Calculated properties

We ran RPBE//r²SCAN+rVV10 on the reaction O-H* + GeF4 → O-GeF3* + HF (first ligand exchange) on hydroxylated α-Al2O3(0001), with 15.3 bridging OH per nm² (1.37 nm² cell) (remark: r2SCAN+rVV10 missed its lab check on barriers; the path ends above the lowest product, and the step's own rise may be far lower) and found that its overall barrier (largest rise from any state to a later one, desorption included) is 0.48 eV.
We ran HSE06 on r²SCAN geometries on an O atom (bonded to 1 Ga and 3 Zn; 3.06 Å from the defect) at interstitial H (charge +1; as a hydroxyl; nearest metals Zn at 2.2 Å, Zn at 2.4 Å, Ga at 2.4 Å, In at 2.7 Å and Zn at 2.8 Å) in amorphous In-Ga-Zn oxide (In:Ga:Zn = 1:3:6) (remark: such values missed their lab check; a learned potential made the glass) and found that its quadrupole coupling C_Q of ¹⁷O is 3.90 MHz.
When a surface Ge atom (bonded to 3 Ge, and to C of the adsorbate; 0.3 Å below the adsorbate-free surface's top heavy atom; Ge-Ge 2.47 to 2.57 Å, Ge-adsorbate C 1.99 Å) beside the adsorbed product of the step ZnEt* → Zn* + Et* (earlier: ZnEt2 dissociates at its bond to Et) on p(2×2) asymmetric-dimer reconstruction of clean Ge(100) (adsorbed at a surface density of 0.78 × 10¹⁴ per cm²) is calculated with r²SCAN ΔSCF on r²SCAN+rVV10 geometries (remark: its lab check passed, but had no case like this; a 3p hole stands in for the 3d one; the product may have lower forms), the core-level Ge 3d5/2 binding energy (from the vacuum level of the adsorbate-free surface, calibrated to one measured line) is 33.61 eV, the core-level Ge 3d5/2 binding-energy shift (relative to the substrate's own line) is -0.19 eV, the initial-state part of the Ge 3d5/2 shift (relative to the substrate's own line) is -0.32 eV and the final-state (screening) part of the Ge 3d5/2 shift (relative to the substrate's own line) is 0.13 eV.
We ran RPBE ΔSCF on r²SCAN+rVV10 geometries on an N atom (in C8H24N4Ta; bonded to 2 C and Ta, and to W of the surface; one of 3 alike) of the adsorbed product of the step Ta(NMe2)5 → Ta(NMe2)4* + NMe2* on bare W(110) surface (adsorbed at a surface density of 0.88 × 10¹⁴ per cm²) (remark: not checked against measurements; the product may have lower forms) and found that its core-level N 1s binding-energy shift (relative to N bonded to 2 C and Ta in gaseous Ta(NMe2)5, a mean over 5 such atoms, after adding the adsorbate-free surface's work function) is 1.07 eV.